Calculated properties

Calculations on the reaction Ga-O-H* + SiH3(NiPr2) → Ga-O-SiH3* + HNiPr2 (next cycle's ligand exchange; following O-H* + GaMe3 → O-GaMe2* + CH4 and then O-GaMe2* + H2O → O-GaMe(OH)* + CH4 and then O-GaMe(OH)* + H2O → O-Ga(OH)2* + CH4; the grafted Ga is bonded to one O and one OH of the surface) on α-cristobalite SiO2(101) with 4.9 single silanols per nm² (1.63 nm² cell) with r2SCAN+rVV10 (remark: this method missed its lab check on barriers; a barrierless path may exist; the reference surface relaxed to a lower form; the starting fragment isn't quite the equation's) yield a reaction barrier measured from an intermediate of 0.78 eV, a transition state energy E$_{TS}$ referenced to the non-interacting reactants of -0.29 eV, a backward activation energy from the adsorbed product complex of 0.71 eV and an overall kinetic barrier (largest E$_{later}$ − E$_{earlier}$ over all pairs of states, counting desorption) of 0.78 eV.